| Compound | Space group | System | Functional | Remark | Electron affinity [eV] | experiment |
|---|---|---|---|---|---|---|
| LiTa3O8 | C2/c, no. 15 | (22-1) surface plane, O-terminated, with O, 2 O, O, O and LiTa3 beneath, from the bulk band edges | DFT-HSE06 | - | 3.8 | - |
| CaMg2Sb2 | P-3m1 | (10-12) surface, ending in Sb over Mg, from the bulk band edges | r2SCAN+rVV10 | - | 3.3 | - |
| Re3S4Br | P2_1/c, no. 14 | (001) surface plane, S-terminated, with ReS2 beneath, from the bulk band edges | DFT-HSE06 | - | 4.0 | - |
| Tl2Cu(SeO4)2·6H2O Tutton's salt | - | (100) surface plane, terminated by 2 O, with Tl beneath, from the bulk band edges | DFT-r2SCAN | - | 4.6 | - |
| La5CuTi2O7S5 | Pnma, no. 62 | (101) surface plane, Cu-terminated, with O beneath, from the bulk band edges | DFT-r2SCAN | - | 3.0 | - |
| AsS2 | P2_1, no. 4 | (21-2) surface plane, terminated by S (out of AsS2), with S, a half layer of As4S6, S and As2S2 beneath, from the bulk band edges | DFT-HSE06 | - | 4.0 | - |
| hexagonal barium monoaluminate | P6_3, no. 173 | (10-11) surface plane, terminated by 3 O, with Al beneath, from the bulk band edges | DFT-r2SCAN | - | 1.3 | - |
| Tb2Si2O7 | P-1 | (001) surface, ending in O over O, O and Si, from the bulk band edges | DFT-r2SCAN | 4f levels left out | 1.9 | - |
| BaSn2S4 | Pnma | (100) surface, ending in S over 2 Sn, from the bulk band edges | r2SCAN+rVV10 | - | 4.0 | - |
| tantalum(V) oxide | Pbam, no. 55 | (100) surface plane, O-terminated, with Ta beneath, from the bulk band edges | DFT-HSE06 | - | 3.5 | Ta2O5 (phase not stated): electron affinity = 3.2 eV |
| CoSnF6 | R-3, no. 148 | (10-14) surface plane, terminated by a half layer of F, with a half layer of F and CoSnF2 beneath, from the bulk band edges | r2SCAN+U | - | 5.6 | - |
| Ba2TeF2 | I4/mmm, no. 139 | (101) surface plane, Ba-terminated, with F beneath, from the bulk band edges | DFT-HSE06 | - | -0.4 | - |
| Rb4B9S9 | P-1, no. 2 | (010) surface plane, Rb3S-terminated, with S beneath, from the bulk band edges | DFT-r2SCAN | - | 1.4 | - |
| kononovite (NaMg(SO4)F) | - | (130) surface plane, terminated by 2 O, with OF beneath, from the bulk band edges | DFT-r2SCAN | - | 1.1 | - |
| Nd3TaO7 | C222_1, no. 20 | (011) surface plane, O-terminated, with O, O and 2 O beneath, from the bulk band edges | DFT-r2SCAN | 4f levels left out | 2.1 | - |
| C14H12CdN8S2 | P-1 | (001) surface, ending in H over N, from the bulk band edges | r2SCAN+rVV10 | - | 3.8 | - |
| Cs3MnO3 | P-1, no. 2 | (010) surface plane, Cs-terminated, with Cs and 2 O beneath, from the bulk band edges | r2SCAN+U | The ionisation energy lies outside the usual range, so it may be wrong | -0.8 | - |
| potassium tetrafluoromanganate(II) | I4/mmm, no. 139 | (110) surface plane, terminated by a half layer of F, with K2MnF2 beneath, from the bulk band edges | r2SCAN+U | - | 1.4 | - |
| ordered GeTe0.8S0.2 | Imm2, no. 44 | (010) surface plane, GeTe-terminated, with Te beneath, from the bulk band edges | r2SCAN+rVV10 | - | 3.9 | - |
| CrN | Cmcm | (111) surface, ending in half a plane of Cr over N, from the bulk band edges | DFT-r2SCAN | - | 3.5 | - |
| Tl3NbSe4 | I-43m | (111) surface, ending in 3 Se over Tl3Nb and 3 Se, from the bulk band edges | r2SCAN+rVV10 | - | 3.9 | - |
| Hf3SiO8 | P-43m | (110) surface, ending in HfSiO4 over 2 O, from the bulk band edges | DFT-HSE06 | - | 1.8 | - |
| BiAlF6 | R-3, no. 148 | (11-20) surface plane, F-terminated, with 2 F beneath, from the bulk band edges | DFT-r2SCAN | - | 3.0 | - |
| Y2VO4(PO4) | I-4m2, no. 119 | (110) surface plane, terminated by 2 O, with YV beneath, from the bulk band edges | DFT-HSE06 | - | 4.2 | - |
| BiHfSbO6 | P-31c, no. 163 | (10-10) surface plane, terminated by Sb (out of HfSb), with a half layer of O, a half layer of O, Hf (out of HfSb) and Bi2O4 beneath, from the bulk band edges | DFT-HSE06 | - | 2.8 | - |
| KNaThF6 | P-3 | (0001) surface, ending in K over 3 F, from the bulk band edges | DFT-r2SCAN | - | 0.2 | - |
| AgMg2InSe4 | I-42m, no. 121 | (001) surface plane, terminated by a half layer of Mg, with 2 Se beneath, from the bulk band edges | DFT-HSE06 | - | 5.1 | - |
| BaSi2O2N2 | Pbcn, no. 60 | (010) surface plane, N-terminated, with Si beneath, from the bulk band edges | DFT-r2SCAN | - | 1.4 | - |
| SrB4S7 | Pmn2_1, no. 31 | (010) surface plane, terminated by 2 S, with SrB2S beneath, from the bulk band edges | DFT-HSE06 | - | 2.4 | - |
| vanadium pentafluoride | Pnma, no. 62 | (100) surface plane, terminated by 2 F (out of VF2), with a half layer of F, a half layer of F, V, V (out of VF2), F, 3 F, 3 F, F, VF2, V and 4 F beneath, from the bulk band edges | DFT-HSE06 | - | 6.8 | - |
| antimony(III) selenide | Fdd2, no. 43 | (110) surface plane, SbSe-terminated, with Se beneath, from the bulk band edges | DFT-HSE06 | - | 4.1 | Sb2Se3 (Pnma): electron affinity = 4.15 eV |
| SrAl2SiO3N2 | P2_12_12_1, no. 19 | (011) surface plane, O-terminated, with SrO beneath, from the bulk band edges | DFT-r2SCAN | - | 1.2 | - |